Al₂Ge₂La (P3̄m1, #164), at the r2SCAN equilibrium geometry; LAK; G/A (ballistic) across (0001): 0.170 ×10¹⁵ S/m²; G/A (ballistic) across (101̄0): 0.484 ×10¹⁵ S/m²; G/A (ballistic) across (112̄0): 0.486 ×10¹⁵ S/m²; G/A (ballistic) across (101̄1): 0.434 ×10¹⁵ S/m²